Computed values

Compound; System; Theory; Remark; Result
a free-standing (001) film of 6 cation layers cut from polar orthorhombic (Pca21) ZrO2; polar axis c, with 2 NH3 taken up on each face per 27 Å² cell, faces named by its polarization as cut; r2SCAN+rVV10; "not checked against measurements; the film left that phase as it relaxed, and what it became depends on the search; sensitive to the arrangement of H; the k-mesh can miss a band edge"; "ionisation potential at the positive polar surface 3.82 eV; ionisation potential at the negatively polarised face 5.02 eV"
freestanding (111)-oriented cubic Fm-3m HfO2 thin film with a thickness of 3 cation layers; clean surface, symmetry-constrained; one-shot HSE06 on r2SCAN+rVV10 orbitals and geometries; "not checked against measurements; keeps its phase only while its symmetry is held; the k-mesh can miss a band edge"; "average ionization potential of the two surfaces 7.94 eV; average electron affinity (EA) of the top and bottom surfaces 2.05 eV; calculated band gap (counting any surface states) 5.89 eV"